First-principles data

Within r2SCAN ΔSCF, S on O's site next to interstitial O in monoclinic HfO2 (space group P21/c) (charge -2, on the O site with 3 Hf at 2.04 to 2.14 Å, atom: O with 3 Hf at 2.10 to 2.18 Å, 4 O at 2.35 to 2.62 Å and 1 S at 2.70 Å, part of the defect) (remark: such values missed their lab check) is found to have an O 1s core-level binding energy shift relative to the average over O sites in the perfect crystal of -1.47 eV, an initial-state term of ΔE_B(O 1s) (reference: mean over O sites in the perfect lattice) of -1.22 eV and a screening contribution to the O 1s binding-energy shift vs. the oxygen site average in the pristine crystal of -0.25 eV.
Silicon incorporated on the tin sublattice (Si_Sn) in rutile SnO₂ (charge 0, atom: O with 1 Si at 1.88 Å and 2 Sn at 2.11 Å, 1.9 Å from the defect) was studied in PBEsol ΔSCF on r2SCAN geometries (remark: such values missed their lab check), where its O 1s BE shift vs. pristine crystal equals -0.10 eV.
Within PBEsol ΔSCF on HSE06 geometries, an O atom (bonded to 2 Al at 1.81 to 1.92 Å and 2 Zn at 1.99 to 2.08 Å; 3.0 Å from the defect's centre; 0.2 Å into the amorphous Al2O3 from the interface) at C on O's site with added H (charge -1; 1.6 Å into the amorphous InGaZn4O7 from the interface) in a stack of a-Al₂O₃-coated a-InGaZn₄O₇ (remark: atoms' shifts narrowly missed their lab check; one small model of the interface; a lower structure may be missing; includes this model's interface dipole) is found to have an O 1s binding energy shift relative to the average inside the defect-free amorphous InGaZn₄O₇ of 0.02 eV, an O 1s initial-state shift with respect to the average binding energy in the interior of the amorphous InGaZn₄O₇ without the defect of -0.75 eV and a final-state contribution to the O 1s core-level shift relative to the mean line inside defect-free amorphous InGaZn₄O₇ of 0.77 eV.
An O atom (bonded to 1 H at 0.97 Å, 1 Ti at 2.05 Å and 1 Hf at 2.06 Å; bonded to the added H; 2.0 Å into the monoclinic HfO2(010) from the electrode's outer plane) at interstitial H (2.2 Å into the monoclinic HfO2(010) from the electrode's outer plane) in a stack of O-enriched TiN(001)/monoclinic HfO₂(010)/TiN(001) heterostructure (O excess of 3.7 nm⁻²) was studied in PBEsol ΔSCF on r2SCAN geometries (remark: atoms' shifts narrowly missed their lab check; one small model of the interface), where its O 1s chemical shift relative to the same atom in the absence of the defect equals 1.85 eV, its contribution of initial-state effects to the oxygen 1s XPS shift compared with the same atom without the defect equals 0.84 eV and its core-hole screening contribution to the O 1s shift with respect to the same atom in the absence of the defect equals 1.01 eV.
Within LAK ΔSCF on r2SCAN geometries, an O atom (neighbours Zn at 1.95 Å (which has 4 O), Ga at 1.98 Å (5 O), Zn at 2.08 Å (4 O), In at 2.48 Å (6 O)) in a-In–Ga–Zn–O with cation ratio In:Ga:Zn = 1:1:2 (defect-free, quenched sample 6) (remark: not checked against measurements; a learned potential made the glass) is found to have an oxygen 1s core-level binding energy minus its mean value in the film without defects of -0.34 eV.
The O atom (of those within 4 Å) whose 1s level changes most at an O vacancy (charge +2) in a-InZnO (In:Zn = 5:1) was studied in HSE06 ΔSCF on r2SCAN geometries (remark: not checked against measurements; a learned potential made the glass; without the cell's charged background, about 0.2 eV higher per unit of positive charge; some sites aren't minima in HSE06; some sites include a lasting rearrangement of the glass), where its mean O 1s core-level binding-energy shift over 8 sites (relative to the O mean in the defect-free film) equals 0.41 eV, its shift in O 1s core-electron binding energy (ΔCEBE) from the O average of the film without defects, minimum of 8 sites equals -0.21 eV and its XPS binding-energy shift of O 1s from the oxygen average in the defect-free film (highest value among 8 sites) equals 0.84 eV.
An O atom (neighbours Ga at 1.85 Å (which has 4 O), Zn at 2.00 Å (4 O), In at 2.09 Å (6 O), Zn at 2.14 Å (5 O); 2.42 Å from the defect) at interstitial H (charge -1; as H on metal; nearest metals Zn at 1.6 Å, Zn at 1.7 Å, Ga at 2.5 Å, Ga at 2.8 Å and In at 3.5 Å) in am-InGaZnO₄ was studied in LAK ΔSCF on r2SCAN geometries (remark: not checked against measurements; a learned potential made the glass; usually not the lowest form at this charge; includes a lasting rearrangement of the glass; without the cell's charged background, about 0.2 eV higher per unit of positive charge), where its oxygen 1s core-level binding energy minus its mean value in the film without defects equals -0.12 eV.
Within HSE06 ΔSCF, an O atom (bonded to 2 Si at 1.59 to 1.61 Å with an angle of 134°; 4.1 Å from the defect's centre; 0.7 Å into the amorphous SiO2 from the interface) at an O vacancy (charge 0; 2.7 Å into the amorphous SiO2 from the interface) in a stack of layer of SiO₂ on top of Si₃N₄ (remark: atoms' shifts narrowly missed their lab check; one small model of the interface) is found to have an O 1s chemical shift relative to the same atom in the absence of the defect of -0.02 eV.
Within HSE06 ΔSCF on r2SCAN+rVV10 geometries, an O atom (in C2H5O3Zn; bonded to 2 O) of the adsorbed product of the step O-ZnEt* + O3 → O-Zn(CH2CH2-OOOH)* (earlier: ZnEt2 binds at O-H and loses Et as C2H6) on hydroxyl-terminated wurtzite ZnO(0001) with bridging OH at a surface density of 5.6 nm⁻² (coverage 0.92 per nm²) (remark: not checked against measurements; the slab has an unscreened polarization field; the product may have lower forms; less sure, as electrons probably drifted into a level that the hole pulls down) is found to have a core-level O 1s binding-energy shift (relative to O bonded to 2 O in gaseous O3) of -9.26 eV.
Within LAK ΔSCF on r2SCAN geometries, an O atom (neighbours Zn at 1.95 Å (which has 5 O), Zn at 2.04 Å (5 O), In at 2.15 Å (5 O), In at 2.27 Å (5 O); 2.74 Å from the defect) at interstitial H (charge -1; as H on metal; nearest metals In at 1.8 Å, Zn at 2.2 Å, Zn at 2.5 Å, Zn at 3.2 Å and In at 3.3 Å) in a-In–Ga–Zn–O with cation ratio In:Ga:Zn = 5:1:6 (remark: not checked against measurements; a learned potential made the glass; usually not the lowest form at this charge; without the cell's charged background, about 0.2 eV higher per unit of positive charge) is found to have an oxygen 1s core-level binding energy minus its mean value in the film without defects of -0.77 eV.
Within r2SCAN ΔSCF on r2SCAN+rVV10 geometries, an O atom (bonded to C, and to Al of the surface) of intact adsorbed MeCHO on amorphous Al2O3 with 7.2 OH per nm² (coverage 0.90 per nm²) (remark: not checked against measurements; one small patch, and a learned potential made the glass; the surface is metastable, as it has a lower form; at best metastable, as a reacted form is lower; less sure, as electrons probably drifted into a level that the hole pulls down) is found to have a core-level O 1s binding-energy shift (relative to O bonded to C in gaseous MeCHO) of 0.40 eV and a final-state (screening) part of the O 1s shift (relative to O bonded to C in gaseous MeCHO) of -1.42 eV.
An O atom (neighbours Zn at 2.05 Å (which has 4 O), In at 2.10 Å (5 O), In at 2.30 Å (6 O), In at 2.35 Å (6 O); 3.59 Å from the defect) at interstitial H (charge -1; as H on metal; nearest metals Zn at 1.6 Å, Zn at 1.7 Å, In at 3.0 Å, Zn at 3.3 Å and In at 3.4 Å) in a-InZnO (In:Zn = 2:1) was studied in r2SCAN ΔSCF (remark: not checked against measurements; a learned potential made the glass; usually not the lowest form at this charge; without the cell's charged background, about 0.2 eV higher per unit of positive charge), where its oxygen 1s core-level binding energy minus its mean value in the film without defects equals 0.08 eV.
Within r2SCAN ΔSCF, an O atom (of a hydroxyl; neighbours In at 2.12 Å (which has 6 O), In at 2.12 Å (5 O), In at 2.38 Å (6 O); H at 0.978 Å; 0.98 Å from the defect) at interstitial H (charge +1; as a hydroxyl; nearest metals In at 2.3 Å, In at 2.6 Å, Zn at 2.6 Å, In at 2.6 Å and In at 2.8 Å) in a-In–Ga–Zn–O with cation ratio In:Ga:Zn = 4:1:1 (remark: a learned potential made the glass; without the cell's charged background, about 0.2 eV higher per unit of positive charge) is found to have an oxygen 1s core-level binding energy minus its mean value in the film without defects of 1.63 eV.
An O atom (neighbours In at 2.01 Å (which has 4 O), In at 2.17 Å (6 O), In at 2.30 Å (6 O), Zn at 2.32 Å (5 O); 2.28 Å from the defect) at an O vacancy (charge +2; the missing O was bonded to 2 In and 1 Zn; nearest metals Zn at 2.0 Å, In at 2.4 Å, In at 2.6 Å, In at 3.1 Å and Zn at 3.1 Å) in amorphous In-Ga-Zn oxide (In:Ga:Zn = 4:2:3) was studied in HSE06 ΔSCF on r2SCAN geometries (remark: not checked against measurements; a learned potential made the glass; without the cell's charged background, about 0.2 eV higher per unit of positive charge), where its oxygen 1s core-level binding energy minus its mean value in the film without defects equals 0.16 eV.
An O atom (of a hydroxyl; neighbours Ga at 2.01 Å (which has 5 O), In at 2.21 Å (7 O), In at 2.46 Å (6 O); H at 0.971 Å; 0.97 Å from the defect) at interstitial H (charge -1; as a hydroxyl; nearest metals Ga at 2.7 Å, Zn at 2.7 Å, In at 2.9 Å, In at 2.9 Å and In at 3.1 Å) in amorphous In-Ga-Zn oxide (In:Ga:Zn = 2:2:1) was studied in HSE06 ΔSCF on r2SCAN geometries (remark: a learned potential made the glass; metals trap two of the electrons, and in HSE06 such forms are almost never as stable as charge +1; without the cell's charged background, about 0.2 eV higher per unit of positive charge), where its oxygen 1s core-level binding energy minus its mean value in the film without defects equals 0.85 eV.
Within PBEsol ΔSCF on r2SCAN geometries, antimony incorporated on the gallium sublattice (Sb_Ga) in beta-Ga₂O₃ (charge 0, on the Ga site with 6 O at 1.94 to 2.07 Å, atom: O with 3 Ga at 1.85 to 1.96 Å, 3.3 Å from the defect) (remark: such values missed their lab check) is found to have an O 1s BE shift referenced to the same crystallographic site in the pristine host of 0.17 eV and an O 1s core-level binding energy shift relative to the average over O sites in the perfect crystal of 0.28 eV.